First-principles data

PBEsol predicts that Ti3VN3 in Cm has a shear modulus of elasticity of 138 GPa and a Young's modulus of 348 GPa.

r²SCAN+rVV10 gives PtInAs in F-43m a ρ_calc of 10.52 g/cm^3, a formation energy with respect to competing phases of 255 meV per atom, a cohesive energy of the solid of 4.28 eV/atom and a DOS(EF) of 0.37 per eV per atom.

AMSET without the carriers' screening of phonons (r²SCAN's bands fitted to HSE06's, with spin-orbit coupling) predicts that ScSiTe3 in R-3 (temperature: 600, bands: hse06, carriers: electrons, doping: 19) has an n-type Seebeck coefficient S (10¹⁹ cm⁻³, 600 K, AMSET) of -460 μV K⁻¹, a maximum n-type power factor at 600 K (AMSET) of 21.0 μW/(cm K²), an AMSET power factor at 600 K and optimal electron doping along the most favourable axis of 31.4 μW/(cm K²), an AMSET n-type PF_best/PF_worst at 600 K and the optimal doping for the best axis of 631.3 and a maximum n-type thermoelectric figure of merit at 600 K for an assumed κL of 0.86.

r2SCAN gives Mg8Ti4O7N5 in C2/m, #12 a bulk modulus of 200 GPa.

r²SCAN+rVV10 predicts that Cs3(P2O2F10)(PF6) in P-1, #2 has a calculated Eg of 4.80 eV.

r2SCAN predicts that Ge3AsO8 in Immm, #71 has a transport spin polarisation Pt (negative for minority spin) of 0.00 %, a minimum plasma frequency over all directions of 1.51 eV, a largest plasma energy ħω_p along any direction of 3.64 eV, a ρλ product of 30.8 10⁻¹⁶ Ω m², a minimum ρλ over the transport axes of 16.7 10⁻¹⁶ Ω m² and a ρλ figure of merit along the least favorable axis of 74.6 10⁻¹⁶ Ω m².

r2SCAN predicts that La3InO6 (110) in Cmc21, #36 has an ionization energy of 5.15 eV.

r2SCAN gives the (001) surface of Lu3SnSe2 in Immm a work function φ of 3.07 eV.

r2SCAN predicts that Sr3Ga3N5 (10-1) in P-1, #2 has a surface energy of 0.86 J m⁻².

phonons alone in r²SCAN, at 300 K predicts that Ti2GaGe3 in C2 (spin-orbit: if heavy) has a phonon-limited electrical resistivity at 300 K of 19.79 μΩ-cm and an electron mean free path λ at 300 K (r2SCAN, with any SOC correction) of 6.1 nm.

optB86b-vdW predicts that Sc2Te3 in C2/m has an E_form of -1.25 eV/atom.

HSE06 predicts that CeZr2GeO8 in I-42m has a calculated Eg of 3.49 eV.

r2SCAN gives CrFe2B12 in Pnnm, #58 a maximum atomic magnetic moment μ_max of 0.84 μB, a Js of 0.00 T, a magnitude of the spin polarisation P at the Fermi energy of 0.00 % and an energy by which FM order is favored over the best competing order of -13 meV per magnetic atom.

Boltzmann equation in PET-MAD, on a structure that the potential relaxed and DFT didn't predicts that Zn2NI in Pbca, #61 (temperature: 300) has a relative weight of the Wigner coherence term in κ_lat at 300 K (BTE with an ML interatomic potential) of 33.33 %, a fractional four-phonon scattering rate Γ4/Γ_tot of heat-carrying phonons at 300 K from the Boltzmann transport equation (BTE) using an ML interatomic potential of 18.1 %, a mean free path above which phonons carry half of the heat at 300 K (Boltzmann transport, machine-learned potential) of 6.8 nm, an a-axis lattice thermal conductivity at 300 K (BTE, machine-learned potential) of 1.47 W/mK, a κL along b at 300 K (BTE, MLIP) of 1.22 W/mK and a c-axis lattice thermal conductivity at 300 K from the Boltzmann transport equation with a machine-learned potential of 1.18 W/mK.

r2SCAN gives OsBeGe in P4/nmm a bulk modulus of 210 GPa.

r2SCAN predicts that Li3CaSi8 in P-3m1, #164 has an E_form of -0.06 eV/atom.